Crystal & Symmetry & System & Functional & Result \\
\hline
monoclinic K2SnSeTe & No. 11 & - & r²SCAN50 & theoretical direct band gap 3.326 eV; median optical transition energy E_med 6.122 eV \\
MgPbSSe & P-6m2 & +0.8% biaxial strain in the (0001) plane & DFT (PBEsol) & lowest q = 0 optical phonon frequency ν_opt (minus sign if imaginary) 36.44 cm-1 \\